Calculated properties

formula; space group; method; volume [Å^3/atom]
Sr2SnO4; Pbam; r2SCAN+D3(BJ)-ATM; 14.7